{"formula": "LaMg5Sr4", "sg": "P4/mmm", "xc": "HSE06", "average DOS within approximately ±0.2 eV of the Fermi level [states/eV per atom]": 0.823}